Simulation summary

Rh(CH3C(O)CHC(CH2)O)(acac) adsorbed on Rh(111) precovered with 2.5 I per nm² (1.57 nm² cell, acac: acetylacetonate) was studied in rev-vdW-DF2, where its shortest bond from adsorbate Rh to surface Rh equals 2.65 Å, its shortest adsorbate-to-substrate C–Rh bond distance equals 2.14 Å, its shortest adsorbate-to-substrate O–Rh bond distance equals 2.23 Å, its longest intra-adsorbate C-C bond length equals 1.51 Å, its max. Rh-O bond length (adsorbate) equals 2.04 Å and its max. C-O bond length (adsorbate) equals 1.36 Å.